First-principles data

the gas-phase dissociative ionization e⁻ + AsH(OiPr)2 → AsH(OiPr) + OiPr⁺ (rearranged) + 2 e⁻ by B2GP-PLYP-D3(BJ)//ωB97X-D3(BJ) (remark: not checked against measurements) → thermochemical threshold energy at 0 K 8.79 eV